Computed values

Formula, Symmetry, Theory, Result
K3Se2S, P-62m, r²SCAN+rVV10 shifted to the HSE06 gap, ordinary refractive index at 589 nm 1.80; index of refraction along c at a wavelength of 589 nm 2.24
La2ZnPtO6, "R-3, no. 148", r²SCAN, me* 1.20 m0
C12H5Cl5, "P-1, no. 2", r²SCAN+rVV10, electron density-of-states effective mass 3.6 m0; conduction band effective density of states Nc at 300 K 1.7e+20 cm^-3; ΔE to next CB 0.11 eV; mh* 5.1 m0; effective hole mass for density of states calculations 6.3 m0; NV (300 K) 4e+20 cm^-3
Sc6RuSn2, "P-62m, no. 189", r²SCAN, reflectivity at 450 nm 45 %; reflectivity at 550 nm 45 %; reflectivity at 633 nm 44 %; reflectivity at 650 nm 43 %